Computed values

We ran r²SCAN on Sb$_{2}$RuTiO$_{6}$ in C2/m, No. 12 and found that its average distance from the Sb site to its 9 nearest neighbors is 2.632 Å.